Calculated properties

At the DFT (r2SCAN) level, the Cr-Rh-Pt compound CrRhPt2 (P4/mmm) shows a nearest neighbours (Cr–Rh) of 2.72 Å and a nearest neighbours (Pt–Pt) of 2.72 Å.

According to DFT (r2SCAN), Li4(O2)9 (P21/c) has a nearest neighbours (O–O) of 1.21 Å and a nearest neighbours (Li–O) of 1.94 Å.

At the DFT (r2SCAN) level, YPd4Sn3 (Pm) shows a nearest neighbours (Pd–Sn) of 2.72 Å and a nearest neighbours (Y–Pd) of 2.84 Å.

At the DFT (r2SCAN) level, Mg8IrPt2 (C2/m) shows a nearest neighbours (Mg–Ir) of 2.66 Å and a nearest neighbours (Mg–Pt) of 2.69 Å.

According to r2SCAN+rVV10, Sr4AsNTe (Cmcm) has a nearest neighbours (Sr–N) of 2.51 Å, a nearest neighbours (Sr–As) of 3.19 Å and a nearest neighbours (Sr–Te) of 3.30 Å.

According to DFT (r2SCAN), Y2Nb2GeSi (P4mm) has a nearest neighbours (Nb–Si) of 2.72 Å, a nearest neighbours (Nb–Ge) of 2.77 Å, a nearest neighbours (Y–Ge) of 2.97 Å and a nearest neighbours (Y–Si) of 2.97 Å.

According to DFT (r2SCAN), SrPt(BO3)2 (R-3) has a nearest neighbours (B–O) of 1.38 Å, a nearest neighbours (Pt–O) of 2.01 Å and a nearest neighbours (Sr–O) of 2.51 Å.

At the r2SCAN+rVV10 level, Al3AsTe3 (Cm) shows a nearest neighbours (Al–As) of 2.47 Å and a nearest neighbours (Al–Te) of 2.53 Å.